When the reaction SiH3N(CH3)2* → N(CH3)2* + SiH3* on Ni-terminated δ-Ni2Si(100) (axes b < a < c) precovered with 5.7 CO per nm² (periodic surface cell of 1.05 square nanometres) is calculated with harmonic transition-state theory on optB88-vdW//rev-vdW-DF2 (remark: the same calculation in rev-vdW-DF2 missed its lab check on clean surfaces' barriers; the layer rearranges into a higher form than its reference, and a lower one may exist; only an estimate, as no saddle converged; may be too fast, as any rise to the separated fragments isn't counted), the log₁₀ of the reaction probability per gas-surface collision at 300 °C, without blocking by the layer is -0.6.
When the reaction Rh(EtCp)(chd)* → Rh(cyclo[CH2CHCHCHCHCH])(EtCp)* + H* on Rh(111) precovered with 10.2 H per nm² (1.57 nm² cell, chd: 1,3-cyclohexadiene) is calculated with harmonic transition-state theory on optB88-vdW//rev-vdW-DF2 (remark: the same calculation in rev-vdW-DF2 missed its lab check on clean surfaces' barriers; any barrier to entering the layer is left out; may be too fast, as any rise to the separated fragments isn't counted), the log₁₀ of the reaction probability per gas-surface collision at 300 °C, without blocking by the layer is 0.0.
When HCHO* → HCO* + H* on Mo(110) precovered with 10.7 O/nm² (periodic surface cell of 1.12 square nanometres) is calculated with harmonic transition-state theory on optB88-vdW//rev-vdW-DF2 (remark: the same calculation in rev-vdW-DF2 missed its lab check on clean surfaces' barriers; the layer has a lower arrangement that the search missed; any barrier to entering the layer is left out), the log₁₀ of the reaction probability per gas-surface collision at 300 °C, without blocking by the layer is 0.0.
We ran harmonic transition-state theory on r²SCAN+rVV10//rev-vdW-DF2 on the reaction Ir(C2H4)2(acac)* → Ir(CH3C(O)CC(CH3)O)(C2H4)2* + H* on Ir(211) precovered with 2.2 B per nm² (1.82 nm² cell, acac: acetylacetonate) (remark: the same calculation in rev-vdW-DF2 missed its lab check on clean surfaces' barriers; may be too fast, as any rise to the separated fragments isn't counted) and found that its log10 γ at 300 °C, γ = reaction probability per gas-surface collision is 0.0.
We ran harmonic transition-state theory on optB88-vdW//rev-vdW-DF2 on the dissociation of adsorbed HCOOH into adsorbed CHOH and O on Ru(10-15) with 1.8 preadsorbed ethylbenzene molecules per nm² (1.69 nm² cell, PhEt: ethylbenzene) (remark: the same calculation in rev-vdW-DF2 missed its lab check on clean surfaces' barriers; any barrier to entering the layer is left out) and found that its log₁₀ of the reaction probability per gas-surface collision at 300 °C, without blocking by the layer is -0.2.
We ran harmonic transition-state theory on optB88-vdW//rev-vdW-DF2 on bond cleavage in MoCl5* forming MoCl4* + Cl* on Si-terminated tetragonal MoSi2(112) after preadsorption of 6.5 Cl atoms nm⁻² (periodic surface cell of 1.24 square nanometres) (remark: the same calculation in rev-vdW-DF2 missed its lab check on clean surfaces' barriers; the barrier may be far too high, as the path may not begin at the reactant's lowest pose; the saddle has no imaginary mode on a rigid slab; the surface itself rearranges; the layer rearranges into a higher form than its reference, and a lower one may exist; may include a further rebuilding of the surface; the saddle is mainly another motion than the bond's breaking; may be too fast, as any rise to the separated fragments isn't counted; further bonds break past the saddle) and found that its log₁₀ of the reaction probability per gas-surface collision at 300 °C, without blocking by the layer is -12.1.
We ran harmonic transition-state theory on rev-vdW-DF2 on the reaction Co(acac)3* → Co(CH3C(O)CHC(CH2)O)(acac)2* + H* on Co/Si-terminated CoSi(100) precovered with 1.9 N(CH3)2 per nm² (1.56 nm² cell, acac: acetylacetonate) (remark: this method missed its lab check on clean surfaces' barriers; any barrier to entering the layer is left out; may be too fast, as any rise to the separated fragments isn't counted) and found that its log₁₀ of the reaction probability per gas-surface collision at 300 °C, without blocking by the layer is -2.6.
When the elementary step NiCl2* → NiCl* + Cl* on the Si-terminated (111) surface of NiSi2 at a preadsorbed Si coverage of 15.6 nm⁻² (periodic surface cell of 1.15 square nanometres) is calculated with harmonic transition-state theory on RPBE//rev-vdW-DF2, the log10 γ at 300 °C, γ = reaction probability per gas-surface collision is 0.0.
We ran harmonic transition-state theory on RPBE//rev-vdW-DF2 on the reaction Sc(Me-amd)Cp2* → Sc(CH3NC(CH3)NCH2)Cp2* + H* on Al/Sc-terminated Al3Sc(111) precovered with 6.9 H per nm² (2.03 nm² cell, Me-amd: N,N'-dimethylacetamidinate) (remark: the search may have missed a lower arrangement of the layer; may be too fast, as any rise to the separated fragments isn't counted) and found that its log₁₀ of the reaction probability per gas-surface collision at 300 °C, without blocking by the layer is -21.7.
We ran harmonic transition-state theory on RPBE//rev-vdW-DF2 on the reaction NiCp(NO)* → Ni(cyclo[CCHCHCHCH])(NO)* + H* on Al/Ni-terminated NiAl(110) precovered with 6.4 CH3 per nm² (periodic surface cell of 0.94 square nanometres) (remark: the layer rearranges into a higher form than its reference, and a lower one may exist; may be too fast, as any rise to the separated fragments isn't counted) and found that its log₁₀ of the reaction probability per gas-surface collision at 300 °C, without blocking by the layer is -32.5.
We ran harmonic transition-state theory on r²SCAN+rVV10//rev-vdW-DF2 on SiH3CH3* → SiH2CH3* + H* on the Si-terminated NbSi2(10-12) surface with 7.8 CH3/nm² preadsorbed (periodic surface cell of 1.53 square nanometres) (remark: the same calculation in rev-vdW-DF2 missed its lab check on clean surfaces' barriers; the barrier may be far too high, as the path may not begin at the reactant's lowest pose; the surface itself rearranges; the layer rearranges into a higher form than its reference, and a lower one may exist; may include a further rebuilding of the surface; any barrier to entering the layer is left out) and found that its log₁₀ of the reaction probability per gas-surface collision at 300 °C, without blocking by the layer is -4.5.
We ran harmonic transition-state theory on RPBE//rev-vdW-DF2 on the decomposition of IrCl(CO)3* to IrCl(CO)2* + CO* on C2H5-covered Al/Ir-terminated IrAl(110) at 3.9 C2H5/nm² (periodic surface cell of 1.02 square nanometres) (remark: any barrier to entering the layer is left out; may be too fast, as any rise to the separated fragments isn't counted) and found that its log₁₀ of the reaction probability per gas-surface collision at 300 °C, without blocking by the layer is -8.1.